First-principles data

Crystal, Symmetry, System, Functional, Remark, Result, experiment
monoclinic Bi₂Ge₂O₇, C2/m, P = 12 GPa, DFT-PBEsol, -, V/N 12.0 Å^3/atom, -
tetragonal CsCuNa₄O₂Se, P4/mmm, -, DFT-PBEsol, -, V/N 23.1 Å^3/atom, -
orthorhombic Ba₂O₅RbTa, Immm, -, evGW0@PBEsol, -, computed minimum vertical band gap 4.913 eV, -
orthorhombic Ge₄HfTa₄Ti₂Zr, Amm2, -, hybrid DFT (HSE06), -, V/N 17.7 Å^3/atom, -
VTiS3Se, P3m1, -, HSE06+D3(BJ), -, magnetic moment per atom 0.17 μB per atom, -
rhombohedral ordered Mg₀.₅Zn₀.₅Se, R3̄m, -, DFT (LDA), -, lowest zone-centre optic mode frequency (negative when imaginary) 58.38 cm-1, -
orthorhombic Cl₂LiTl, Cmcm, (010)-plane biaxial strain: +1.5%, DFT-PBEsol, without LO-TO splitting, highest Γ-point phonon frequency 359 cm-1, -
zinc blende beryllium selenide, F4̄3m, -, rev-vdW-DF2, -, computed minimum vertical band gap 4.253 eV, "smallest direct gap = 5.5 eV (zincblende, direct gap at zone centre)"